Ga2Al2N3P (space group Cmm2) / DFT (r2SCAN) / energy of formation: -0.8 eV per atom
Ti4CoCuAl4 (space group Amm2) / SevenNet-l3i5 (machine-learned potential) / energy of formation: -0.4 eV per atom
ordered Hg₀.₂₅Mg₀.₇₅Te (space group P4̄3m, #215) / DFT (r2SCAN) / energy of formation: -0.8 eV per atom
Zn2Zr3O8 (space group C2/m) / DFT (PBEsol) / energy of formation: -2.7 eV per atom
RbCsCaH4 (space group I4mm) / RPA@r²SCAN / energy of formation: -0.4 eV per atom
BeZnSe2 (space group Pmc21) / r²SCAN+rVV10 (remark: doubtful: it includes the strain energy of another functional's geometry) / energy of formation: -0.9 eV per atom
BaLu2O4 (space group Cmcm) / hybrid DFT (HSE06) / energy of formation: -3.3 eV per atom
iron titanium silicide Fe₃TiSi₂ (space group P3̄m1, #164) / RPA@r²SCAN / energy of formation: -0.5 eV per atom
GaAl3N2P2 (space group P3m1) / hybrid DFT (HSE06) (remark: doubtful: it includes the strain energy of another functional's geometry) / energy of formation: -0.6 eV per atom
ordered Mg₀.₅Hg₀.₂₅Zn₀.₂₅S (space group R3m, #160) / DFT (PBEsol) / energy of formation: -0.9 eV per atom
InAl₃As₃Bi (space group P3m1, #156) / DFT (LDA) / energy of formation: -0.2 eV per atom
lithium titanium rhodium silicide LiTiRhSi (space group F4̄3m, #216) / DFT (PBEsol) / energy of formation: -0.8 eV per atom
Hg₃PbSeTe₃ (space group R3m, #160) / DFT (r2SCAN) / energy of formation: -0.2 eV per atom
Mg₂AsPSe₆ (space group R3, #146) / mBEEF (remark: doubtful: it includes the strain energy of another functional's geometry) / energy of formation: -0.6 eV per atom
NbTi₃C₂N₂ (space group P4mm, #99) / MS1 (remark: doubtful: it includes the strain energy of another functional's geometry) / energy of formation: -1.2 eV per atom
CsGaSe2 (space group C2/c) / r²SCAN+D4 / energy of formation: -1.1 eV per atom